Calculated properties

According to r2SCAN meta-GGA, ScHf2 [C2/c] has a mean Bader charge (Sc) of 1.21 e and a mean Bader charge (Hf) of -0.60 e.